Computed values

With CCSD(T) with measured sublimation enthalpies and rev-vdW-DF2's formation energy of the solid, we obtain for the reaction Mo(C6H6)2(g) + Si2Cl6(g) + 3 H2(g) → MoSi2(s) + 2 C6H6(g) + 6 HCl(g) an enthalpy change of the reaction at 298 K of 0.98 eV.